Computed values

According to PBEsol ΔSCF on r2SCAN+rVV10 geometries, a surface Ru atom (bonded to 6 Al and 4 Ru, and to Ru of the adsorbate; 0.1 Å above the adsorbate-free surface's top heavy atom) beside intact adsorbed RuCp2 on bare RuAl(110) (coverage 1.00 per nm²) (remark: its lab check passed, but had no case like this; partly dissociated, with a bond stretched by over 18%; its calibration, in a metal, may not carry over; at best metastable, as a reacted form is lower) has a core-level Ru 3d5/2 binding energy (from the Fermi level, calibrated to one measured line) of 278.58 eV.
At the RPBE ΔSCF on r2SCAN+rVV10 geometries level, a surface Ru atom (bonded to 9 Ru, and to 2 C of the adsorbate; 0.1 Å above the adsorbate-free surface's top heavy atom) beside reacted Ru(EtCp)2 (rearranged) on bare Ru(0001) slab (coverage 0.99 per nm²) (remark: its lab check passed, but had no case like this; other products may be lower) shows a core-level Ru 3d5/2 binding energy (from the Fermi level, calibrated to one measured line) of 279.72 eV and a core-level Ru 3d5/2 binding-energy shift (relative to the substrate's own line) of -0.27 eV.
At the PBEsol ΔSCF on r2SCAN+rVV10 geometries level, a Ru atom (in C8H10O2Ru; bonded to 6 C, and to 3 Ta of the surface) of the adsorbed product of the step Ru(dmbd)(CO)3 → Ru(dmbd)(CO)2* + CO* (dmbd = 2,3-dimethylbutadiene) on bare Ta(110) slab (coverage 0.81 per nm²) (remark: its lab check passed, but had no case like this; its calibration, in a metal, may not carry over; the product may have lower forms; less sure for a transition metal in a compound) shows a core-level Ru 3d5/2 binding energy (from the Fermi level, calibrated to one measured line) of 279.98 eV.
At the HSE06 ΔSCF on r2SCAN+rVV10 geometries level, a Ru atom (in a molecule with no bond to the surface; bonded to 7 C) of intact adsorbed tricarbonyl(2,3-dimethylbutadiene)ruthenium on amorphous Al2O3 with 7.2 OH per nm² (coverage 0.90 per nm²) (remark: its lab check passed, but had no case like this; one small patch, and a learned potential made the glass; the surface is metastable, as it has a lower form; its calibration, in a metal, may not carry over; less sure for a transition metal in a compound) shows a core-level Ru 3d5/2 binding energy (from the vacuum level of the adsorbate-free surface, calibrated to one measured line) of 287.05 eV.